- galena (PbS) (space group Fm-3m), +3.6% shear strain between [001] and [110]: r²SCAN+SOC energy relative to the unstrained cell 2.032 meV/atom, shear stress 0.647 GPa
- orthorhombic Zr2PbSrO6 (space group Pmm2, orthorhombic), +1.5% strain along [010], no Poisson relaxation: GGA-PBEsol energy relative to the unstrained cell 2.224 meV/atom, uniaxial stress, positive in tension 3.649 GPa
- trigonal GeBiSb3Te7 (space group P3m1, trigonal), (0001) in-plane biaxial strain of +3%: rev-vdW-DF2 energy relative to the unstrained cell 11.50 meV/atom, mean in-plane stress, positive in tension 1.874 GPa
- orthorhombic GaMg14Ba (space group Amm2, orthorhombic), (010) in-plane biaxial strain of +0.5%: PET-OMat-S (machine-learned potential) energy relative to the unstrained cell 0.212 meV/atom, mean in-plane stress, positive in tension 0.277 GPa
- orthorhombic ordered In0.5Ga0.5As0.5Sb0.5 (space group Pmm2, orthorhombic), (001) in-plane biaxial strain of -2.4%: PET-MAD-S 1.6 (machine-learned potential) energy relative to the unstrained cell 8.143 meV/atom, mean in-plane stress, positive in tension -1.936 GPa
- SnO, 2D sheet, uniaxially strained in-plane by +2.25%, normal to a shortest lattice vector: GGA-PBE energy relative to the unstrained cell -0.115 meV/atom, uniaxial stress, positive in tension -0.052 N/m
- trigonal Ni2RuSi6 (space group P-3m1, trigonal), (0001) in-plane biaxial strain of +2.4%: GGA-PBEsol (remark: doubtful) energy relative to the unstrained cell 13.41 meV/atom
- ilmenite CdSnO3 (space group R-3), -1.5% biaxial strain in the (0001) plane: MACE-MPA-0 (machine-learned potential) energy relative to the unstrained cell 5.347 meV/atom, mean in-plane stress, positive in tension -4.257 GPa
- MgZnO2 (space group R-3m), -1.5% biaxial strain in the (0001) plane, other dimensions held: PBE+D3(BJ) energy relative to the unstrained cell 6.513 meV/atom, mean in-plane stress, positive in tension -6.493 GPa
- BiTe (space group P-3m1), -0.5% biaxial strain in the (0001) plane: PET-OMat-S+D3(BJ) (machine-learned potential) energy relative to the unstrained cell 0.264 meV/atom, mean in-plane stress, positive in tension -0.248 GPa
- KAlRu2O6 (space group Imm2), +1% biaxial strain in the (001) plane: r²SCAN energy relative to the unstrained cell 1.779 meV/atom, mean in-plane stress, positive in tension 2.863 GPa
- cubic PtMg (space group P213, cubic), (001) in-plane biaxial strain of -1.5%: SevenNet-l3i5 (machine-learned potential) energy relative to the unstrained cell 1.986 meV/atom, mean in-plane stress, positive in tension -1.197 GPa
- half-Heusler TiPtGe (space group F-43m), -0.5% biaxial strain in the (111) plane: GGA-PBEsol energy relative to the unstrained cell 0.828 meV/atom, mean in-plane stress, positive in tension -1.544 GPa
- BaSrSnTiO6 (space group Pmmm), +1% uniaxial strain along [001]: SevenNet-0 (machine-learned potential) energy relative to the unstrained cell 0.964 meV/atom, uniaxial stress, positive in tension 2.301 GPa
- tetragonal Al2GaAs3 (space group I-4m2, tetragonal), under uniaxial strain of +2% in the [001] direction: GFN1-xTB (tight binding) energy relative to the unstrained cell 1.434 meV/atom, uniaxial stress, positive in tension 1.042 GPa
- orthorhombic ordered In0.4Ga0.6As (space group Imm2, orthorhombic), (001) in-plane biaxial strain of -0.8%: r²SCAN energy relative to the unstrained cell 1.041 meV/atom, mean in-plane stress, positive in tension -0.814 GPa